Simulation summary

Calculations on TiBr4* → TiBr3* + Br* on the Al-terminated Al3Ti(110) surface with 3.6 CH3CH(CH2)CH3/nm² preadsorbed (periodic surface cell of 1.4 square nanometres) with rev-vdW-DF2 (remark: the layer rearranges into a higher form than its reference, and a lower one may exist) yield a Ti-Br distance in the transition state (breaking bond) of 3.45 Å, a magnitude of the transition state's imaginary frequency (rigid slab) of 21 cm-1 and a zero-point correction to the forward barrier of -0.01 eV.